amorphous InGaZnO4 of low density (4.75 g/cm³), In atom (bonded to 5 O; 3.95 Å from the defect) at an O vacancy holding two H (charge 0; as two H on metals; the missing O was bonded to 1 In and 3 Zn; nearest metals Zn at 1.9 Å, In at 2.0 Å, Zn at 2.1 Å, Zn at 2.9 Å and Zn at 3.1 Å) by HSE06 on r²SCAN geometries (remark: such values missed their lab check, which had only other elements; a learned potential made the glass) → ¹¹⁵In C_Q -146 MHz